Computed values

With r2SCAN ΔSCF on r2SCAN+rVV10 geometries, we obtain for an O atom (bonded to C, and to Si of the surface; one of 2 alike) of intact adsorbed Mo(CO)6 on adsorbate-free β-Si3N4(0001) (coverage 0.67 per nm²) (remark: its lab check passed, but had no case like this; the surface is metastable, as it has a lower form; at best metastable, as a reacted form is lower) a core-level O 1s binding energy (from the vacuum level of the adsorbate-free surface, calibrated to one measured line) of 538.05 eV.
Calculations on the Al–vacancy complex (Al_Ge–Va_O) in rutile germanium oxide (charge 0, spin 1/2, about C2v symmetry, nucleus: O with 3 Ge at 1.87 to 1.91 Å, 1.88 Å from the atom with the most spin, mean of 2 alike) with DD-PBE0 on HSE06 geometries (remark: this charge is never the stable one) yield an isotropic ¹⁷O hyperfine coupling a of -24.5 MHz, an axial ¹⁷O hyperfine coupling b (A∥ = a + 2b) of -4.17 MHz, a quadrupole coupling eQVzz/h of ¹⁷O of 8.31 MHz and a net spin on the atom (in its Voronoi cell) of 0.026 electrons.
Calculations on an O atom (bonded to 2 In and 1 Ga; 3.68 Å from the defect) at interstitial H (charge +1; as a hydroxyl; nearest metals Zn at 2.4 Å, In at 2.6 Å, In at 2.7 Å, Zn at 2.9 Å and Zn at 3.0 Å) in amorphous In-Ga-Zn oxide (In:Ga:Zn = 1:1:2) with HSE06 on r2SCAN geometries (remark: such values missed their lab check; a learned potential made the glass; the sign means little, as η is near 1) yield a quadrupole coupling C_Q of ¹⁷O of 4.16 MHz.
Calculations on inward diffusion of F at the Co/Si-terminated CoSi2(110) surface (the most weakly bound atom of an adsorbed layer of 4.9 F atoms/nm² (4 per cell), with the others left on the surface, from its most stable site on the surface to that up to 2.15 Å deep) with rev-vdW-DF2 + harmonic transition-state theory (remark: not checked against measurements) yield a log10 of the rate constant in s⁻¹ (200 °C) of -30.2, a log10 of the rate constant in s⁻¹ (300 °C) of -22.8 and a log10 of the rate constant in s⁻¹ (400 °C) of -17.5.
Calculations on a surface W atom (bonded to 2 O and 10 W, and to C of the adsorbate; 1.1 Å below the adsorbate-free surface's top heavy atom) beside the adsorbed product of the step AlMe3 → AlMe2* + Me* on 0.5 ML O(3-fold hollow)/W(110)-(2×1) (coverage 0.88 per nm²) with PBEsol ΔSCF on r2SCAN+rVV10 geometries (remark: its lab check passed, but had no case like this; the product may have lower forms) yield a core-level W 4f7/2 binding energy (from the Fermi level, calibrated to one measured line) of 31.82 eV and a core-level W 4f7/2 binding-energy shift (relative to the substrate's own line) of 0.43 eV.
With r2SCAN on r2SCAN+rVV10 geometries, we obtain for the reaction Ca-O + H2 → Ca-H + H-O of one molecule with one Ca-O bond in glassy CaMgSi2O6 (lowest found in a search over such bonds) (remark: the same calculation in r2SCAN+rVV10 missed its lab check on reaction energies; a learned potential made the glass; the search is unsure in glasses with a metal) a reaction energy (from the free gas and the empty glass, negative if favourable) of 0.83 eV.
Calculations on the reaction HF(g) → HF(surface, split or whole) on fluorinated monoclinic HfO2(001), with 7.6 bridging F per nm², after adsorbing 3.8 HF per nm² (1.05 nm² cell) with r2SCAN+rVV10 (remark: not checked against measurements; the starting surface has a lower form) yield a mean reaction energy (from zero up to this coverage) of -1.74 eV and a mean reaction energy (from 1.9 per nm² up to this coverage) of -1.69 eV.
With transition-state theory with Eckart tunneling on PBE0-D3(BJ)//ωB97X-D3(BJ), we obtain for the gas-phase ligand exchange MoCp2Cl2 + AlH3 → MoHCpCl2 + AlH2Cp (remark: not checked against measurements; a lower saddle may exist; needs a change of spin, so may be far slower; another path, which needs no crossing of spins, may set the rate) a log10 of the rate constant in cm³ molecule⁻¹ s⁻¹ (100 °C, triplet path, high-pressure limit) of -14.1, a log10 of the rate constant in cm³ molecule⁻¹ s⁻¹ (200 °C, triplet path, high-pressure limit) of -14.0, a log10 of the rate constant in cm³ molecule⁻¹ s⁻¹ (300 °C, triplet path, high-pressure limit) of -13.9 and a log10 of the rate constant in cm³ molecule⁻¹ s⁻¹ (400 °C, triplet path, high-pressure limit) of -13.8.
Calculations on an O atom (neighbours Ga at 1.88 Å (which has 5 O), Ga at 1.93 Å (4 O), Ga at 1.94 Å (4 O); 2.35 Å from the defect) at interstitial H (charge -1; as H on metal; nearest metals Ga at 1.7 Å, Ga at 1.9 Å, Ga at 2.7 Å, Ga at 3.3 Å and Ga at 3.4 Å) in amorphous gallium zinc oxide with an atomic Ga:Zn ratio of 5:1 with HSE06 on r2SCAN geometries (remark: such values missed their lab check; a learned potential made the glass; usually not the lowest form at this charge) yield a quadrupole coupling C_Q of ¹⁷O of 4.87 MHz and a field-gradient asymmetry η of 0.29.
With DFT (PBEsol), we obtain for the band of the rock of CH3 bonded to Si (mixed with the antisymmetric Si-C stretch of CH3 bonded to Si; the 3rd highest in wavenumber of 3 such; 2 modes per cell) at the reacting site after the step SiMe3(NMe2) → SiMe3* + NMe2* on clean (111) surface of gold (1.2 nm² cell) (remark: such values missed their lab check in r2SCAN+rVV10; the real surface's full reconstruction is left out; the product may have lower forms) a harmonic wavenumber (intensity-weighted mean) of 651 cm-1.
Calculations on the band of the bend of CH bonded to two C and Hf (mixed with the C-C stretch of CH bonded to two C and Hf; the 2nd highest in wavenumber of 5 such; 4 modes per cell) at the reacting site after the step O-H* + Hf(MeCp)2Me(OMe) → O-Hf(MeCp)2(OMe)* + CH4 on (101)-oriented alpha-cristobalite SiO2 with 4.9 Q3 Si-OH surface sites per nm² (1.6 nm² cell) with rev-vdW-DF2 (remark: such values missed their lab check in r2SCAN+rVV10; the product may have lower forms) yield a harmonic wavenumber (intensity-weighted mean) of 1036 cm-1.
With r2SCAN meta-GGA, we obtain for an Au atom occupying an W site in amorphous W39Si23N38 (mean over sites) (remark: not checked against measurements; a learned potential made the glass; sites were chosen for an easy hop of the host's atom) a barrier to hop into a neighbouring W vacancy of 1.52 eV.